Computed values

Al in Fm-3m, (110) surface, 17.0 Å film / rSCAN (remark: doubtful: it includes the strain energy of another functional's geometry) / surface energy 1.10 J m⁻²; vs experiment: Al (Fm-3m): mean surface energy 1.1 J/m² (300 K, approximate)
GaAl4Sb5 in Imm2, No. 44, (1 0 0) face, 4.4 Å slab / PET-MAD-S 1.6 (machine-learned potential) / surface energy 0.54 J m⁻²